crystal, system, functional, remark, result
*CHC(CF3)(O)O → *CHC(CF3)O + *O over Ir(100), -, RPBE//rev-vdW-DF2, "the barrier may be too low, as DFT didn't follow the whole path", reaction barrier measured from the adsorbed reactant 0.11 eV
elementary step BH3* → BH2* + H* on the Rh(111) surface precovered by 2.5 Me-amd nm⁻², "1.57 nm² cell, Me-amd: N,N'-dimethylacetamidinate", RPBE//rev-vdW-DF2, -, reaction barrier measured from the adsorbed reactant 0.15 eV; transition-state energy relative to the separately adsorbed products 0.34 eV
reaction Ru(hfac)2(CO)2* → Ru(CF3C(O)CC(CF3)O)(hfac)(CO)2* + H* on Ru(0001) precovered with 13.2 Al per nm², "1.59 nm² cell, hfac: hexafluoroacetylacetonate", r2SCAN+rVV10//rev-vdW-DF2, "the same calculation in rev-vdW-DF2 missed its lab check on clean surfaces' barriers; the surface itself rearranges; an adsorbed state may be short-lived; the barrier may be too high, as the path starts above the reactants' lowest state; the layer rearranges into a higher form than its reference, and a lower one may exist; the search may have missed a lower arrangement of the layer", reaction barrier measured from the adsorbed reactant 1.62 eV
reaction C2H6* → 2 CH3* on Al/Cu-terminated η2-CuAl(001) (axes b < c < a), -, rev-vdW-DF2, this method missed its lab check, "reaction barrier measured from the adsorbed reactant 2.29 eV; apparent activation barrier, referenced to the gas-phase reactant 2.07 eV"
the reaction Al(acac)(CH3)2* → Al(acac)(CH3)* + CH3* on Mo(111), acac: acetylacetonate, r2SCAN+rVV10//rev-vdW-DF2, the same calculation in rev-vdW-DF2 missed its lab check, "reaction barrier measured from the adsorbed reactant 0.79 eV; apparent activation barrier, referenced to the gas-phase reactant -3.21 eV"
NiI2* → NiI* + I* on the Al-terminated Ni2Al3(10-11) surface, -, RPBE//rev-vdW-DF2, -, reaction barrier measured from the adsorbed reactant 0.03 eV
decomposition of chemisorbed or physisorbed SiFI2 to surface-bound SiI2 and F on Co/Si-terminated CoSi2(110), -, r2SCAN+rVV10//rev-vdW-DF2, the same calculation in rev-vdW-DF2 missed its lab check, reaction barrier measured from the adsorbed reactant 0.88 eV
decomposition of chemisorbed or physisorbed RuO(OH) to surface-bound RuO2 and H on Al/Ru-terminated RuAl(110), -, RPBE//rev-vdW-DF2, -, reaction barrier measured from the adsorbed reactant 0.93 eV